First-principles data

Task: estimate the LDA result for polar orthorhombic (Pca21) Hf0.5Zr0.5O2 with S on 6.25% of the anion sites (0 GPa, Hf16Zr16O60S4 quasirandom supercell, single configuration, single domain, 1-axis on the long axis, 3-axis on the polarization vector as defined from cubic fluorite) (remark: not checked against measurements).
Answer: elastic constant C11 401 GPa, elastic constant C22 364 GPa, elastic constant C33 314 GPa, elastic constant C23 132 GPa, elastic constant C13 129 GPa and elastic constant C12 175 GPa

Task: estimate the r2SCAN result for wurtzite-type Al0.83Sc0.17N with gallium substituted on 50% of the cation sites (unstressed single-domain crystal, disorder represented by a single Ga24Al16Sc8N48 quasirandom cell) (remark: not checked against measurements).
Answer: elastic constant C11 329 GPa, elastic constant C12 138 GPa, elastic constant C13 115 GPa, elastic constant C33 309 GPa and elastic constant C44 93 GPa